First-principles data

When HfTaN2 (space group P-6m2) (at 2 GPa) is calculated with GGA-PBEsol, the theoretical electronic band gap is 0.00 eV.